vacancy-compensated Sr-doped ZrO₂ (monoclinic, P21/c) with 9.38% Sr on cation sites and 4.69% vacancies on O sites, zero pressure, one Zr₂₉Sr₃O₆₁ SQS; r²SCAN; mean static k value at fixed strain 20.3; lowest principal low-frequency permittivity at constant strain, electronic plus ionic 17.5; intermediate principal low-frequency dielectric constant at constant strain, ionic plus electronic 21.0; largest eigenvalue of the static dielectric tensor at fixed strain 22.3